Calculated properties

1. Ta2Ru (space group P42/mnm): PBEsol net moment 0.00 μB per atom
2. CsTlTe2 (space group I4/mcm): PBE energy of formation -0.54 eV per atom
3. Cr (space group Im-3m): r2SCAN largest atomic moment 2.51 μB, magnetisation 0.00 T, size of the spin polarisation at Fermi level 0.0 %, lead of parallel spins over the best other order -260.3 meV per magnetic atom [experimental value: ordered moment 0.4 μB (bcc, for Cr, approximate value)]
4. Na2Mg(CO3)2 (space group R-3, No. 148): PBE0 energy of formation -1.96 eV per atom
5. Co7Pt (space group Fmm2, No. 42): r2SCAN energy above competing phases 50 meV/atom, states at Fermi level 0.78 per eV per atom
6. HgGa2Se4 (space group P-42c): the learned potential PET-MAD, at its own relaxed structure and not DFT's volume by a learned potential 26.31 Å³ per atom, formation energy by a learned potential -0.592 eV per atom, energy above rivals by a learned potential 23 meV per atom
7. C (space group Fmmm): r2SCAN+D3 computed band gap 0.00 eV [experimental value: C (phase not stated): band gap 5.5 eV (293 K, insulating carbon)]
8. Cs3InH6 (space group I4/m, No. 87): r2SCAN density 3.96 g/cm³, cohesive energy 2.02 eV/atom
9. Tb2PdAl3 (space group Pmna, No. 53): PBE energy of formation -0.68 eV per atom
10. RaLu2O4 (space group Fd-3m, No. 227): HSE06 computed band gap 3.90 eV
11. LiYCo2Ni2 (space group Imm2): r2SCAN largest atomic moment 1.75 μB, magnetisation 0.51 T, size of the spin polarisation at Fermi level 53 %, lead of parallel spins over the best other order 40 meV per magnetic atom
12. TlRu2O4(AsO4) (space group C2, No. 5): r2SCAN largest atomic moment 1.14 μB, magnetisation 0.00 T, lead of parallel spins over the best other order -169 meV per magnetic atom
13. Ga2Se2S (space group Cc, No. 9): r2SCAN net moment 0.00 μB per atom
14. FeCrS3 (space group Pnma, No. 62): r2SCAN+rVV10 net moment 0.00 μB per atom
15. pseudobrookite-type Ga2TiO5: PBE volume 11.5 Å³ per atom
16. Li2Pd (space group P6_3/mmc, No. 194): r2SCAN density 4.81 g/cm³, cohesive energy 2.69 eV/atom, states at Fermi level 0.22 per eV per atom
17. KTlCr2Se4 (space group P2/m): r2SCAN largest atomic moment 3.02 μB, magnetisation 0.37 T, lead of parallel spins over the best other order 2 meV per magnetic atom
18. MnPdHg8 (space group Pm): r2SCAN density 12.35 g/cm³, cohesive energy 1.19 eV/atom, states at Fermi level 0.29 per eV per atom
19. rubidium aluminum sulfate (space group P-3, No. 147): r2SCAN energy of formation -2.06 eV per atom
20. KLaO2 (space group R-3m, No. 166): PBE energy of formation -2.63 eV per atom
21. NiMnTeO6 (space group P4_2nm, No. 102): r2SCAN+U energy of formation -1.44 eV per atom
22. SmRu2 (space group Fd-3m): PBE energy of formation -0.17 eV per atom
23. Li6TbCd (space group P4/nmm, No. 129): r2SCAN (remark: 4f levels left out) computed band gap 0.00 eV
24. As3SeS5I (space group P1, No. 1): r2SCAN+D4 density 3.36 g/cm³, energy above competing phases 91 meV/atom
25. LiAlAsCl7 (space group P6_3mc, No. 186): r2SCAN+D4 energy of formation -1.48 eV per atom
26. Ni3Tl2S2 (space group R-3m, No. 166): r2SCAN volume 17.3 Å³ per atom
27. CoCu2Be2 (space group I4/mmm, No. 139): linear response in PBEsol electron-phonon coupling λ 0.17
28. La(SeO4)Br (space group Pc, No. 7): r2SCAN energy of formation -1.85 eV per atom
29. CsNaSnSeS (space group Pnma, No. 62): r2SCAN+rVV10 volume 31.5 Å³ per atom
30. LiAlSi2O6 (space group C2/c, No. 15), non-spin-polarized: r2SCAN computed band gap 6.46 eV
31. K2AgAuO4 (space group Amm2, No. 38): HSE06 computed band gap 2.30 eV
32. AgHg2O2Cl (space group P6_222, No. 180): r2SCAN+rVV10 energy of formation -0.47 eV per atom